Simulation summary

When BiPdTe (P213) (r2SCAN structure) is calculated with PBEsol + Boltzmann transport with a constant mean free path (remark: the same calculation in r2SCAN missed its lab check; without dispersion, so weakly bound layers or chains may lie too far apart; the mean Hall coefficient's sign depends on the scattering that is assumed), the normal Hall coefficient at 295 K (low field, negative for n-type conduction) is 1.14 ×10⁻¹⁰ m³/C.
When Ni4B3 (C2/c, #15) (r2SCAN-optimized geometry with lattice parameters b < a < c) is calculated with r²SCAN + Boltzmann transport with a constant mean free path (remark: this method missed its lab check; a component's sign depends on the scattering that is assumed; the bands' parts of the mean Hall coefficient nearly cancel, so unequal scattering could change even its sign), the directionally averaged low-field Hall coefficient R_0 at T = 295 K is 1.16 ×10⁻¹⁰ m³/C.
When Ta2Te3 (C2/m) (r2SCAN structure, axes b < c < a) is calculated with HSE06 + Boltzmann transport with a constant relaxation time (remark: the same calculation in r2SCAN missed its lab check on Hall coefficients for a constant mean free path; without dispersion, so weakly bound layers or chains may lie too far apart; so anisotropic that a polycrystal's value can lie far from the mean), the directionally averaged low-field Hall coefficient R_0 at T = 295 K is -6.65 ×10⁻¹⁰ m³/C.
When hexagonal tantalum diboride (after r2SCAN structural relaxation) is calculated with LAK + Boltzmann transport with a constant relaxation time (remark: the same calculation in r2SCAN missed its lab check on Hall coefficients for a constant mean free path), the weak-field ordinary Hall coefficient at 295 K with the magnetic field along the a axis is -1.13 ×10⁻¹⁰ m³/C, the ordinary weak-field Hall coefficient at 295 K with the field along the c axis (negative for electron-like carriers) is -1.02 ×10⁻¹⁰ m³/C and the directionally averaged low-field Hall coefficient R_0 at T = 295 K is -1.10 ×10⁻¹⁰ m³/C.
We ran LAK + Boltzmann transport with a constant relaxation time on ReYB4 (Pbam, #55) (r2SCAN cell and atomic positions, with b > a > c) (remark: the same calculation in r2SCAN missed its lab check on Hall coefficients for a constant mean free path; the mean Hall coefficient's sign depends on the scattering that is assumed) and found that its weak-field ordinary Hall coefficient at 295 K with the magnetic field along the a axis is 1.29 ×10⁻¹⁰ m³/C, its ordinary Hall coefficient for B ∥ b and ω_cτ ≪ 1 at 295 K (R_H < 0 for electrons) is 3.44 ×10⁻¹⁰ m³/C, its ordinary weak-field Hall coefficient at 295 K with the field along the c axis (negative for electron-like carriers) is -0.035 ×10⁻¹⁰ m³/C and its directionally averaged low-field Hall coefficient R_0 at T = 295 K is 1.56 ×10⁻¹⁰ m³/C.
When LuPdIn (P-62m) (r2SCAN structure) is calculated with r²SCAN + Boltzmann transport with a constant mean free path (remark: this method missed its lab check; the mean Hall coefficient's sign depends on the scattering that is assumed; the bands' parts of the mean Hall coefficient nearly cancel, so unequal scattering could change even its sign; so anisotropic that a polycrystal's value can lie far from the mean), the weak-field ordinary Hall coefficient at 295 K with the magnetic field along the a axis is 0.846 ×10⁻¹⁰ m³/C, the ordinary weak-field Hall coefficient at 295 K with the field along the c axis (negative for electron-like carriers) is -3.60 ×10⁻¹⁰ m³/C and the directionally averaged low-field Hall coefficient R_0 at T = 295 K is -0.636 ×10⁻¹⁰ m³/C.
We ran PBEsol + Boltzmann transport with a constant mean free path on In2PtSr (Cmcm, #63) (structure optimized with r2SCAN, axes chosen so that b > c > a) (remark: the same calculation in r2SCAN missed its lab check) and found that its weak-field ordinary Hall coefficient at 295 K with the magnetic field along the a axis is -6.29 ×10⁻¹⁰ m³/C, its ordinary Hall coefficient for B ∥ b and ω_cτ ≪ 1 at 295 K (R_H < 0 for electrons) is 1.92 ×10⁻¹⁰ m³/C, its ordinary weak-field Hall coefficient at 295 K with the field along the c axis (negative for electron-like carriers) is -2.01 ×10⁻¹⁰ m³/C and its directionally averaged low-field Hall coefficient R_0 at T = 295 K is -2.13 ×10⁻¹⁰ m³/C.
We ran HSE06 + Boltzmann transport with a constant mean free path on InSr (Fdd2, #43) (r2SCAN cell and atomic positions, with b > a > c) (remark: the same calculation in r2SCAN missed its lab check; its Fermi surface is small, so slight doping could change this greatly; so anisotropic that a polycrystal's value can lie far from the mean) and found that its weak-field ordinary Hall coefficient at 295 K with the magnetic field along the a axis is -20.7 ×10⁻¹⁰ m³/C, its ordinary Hall coefficient for B ∥ b and ω_cτ ≪ 1 at 295 K (R_H < 0 for electrons) is 85.8 ×10⁻¹⁰ m³/C, its ordinary weak-field Hall coefficient at 295 K with the field along the c axis (negative for electron-like carriers) is -87.1 ×10⁻¹⁰ m³/C and its directionally averaged low-field Hall coefficient R_0 at T = 295 K is -7.33 ×10⁻¹⁰ m³/C.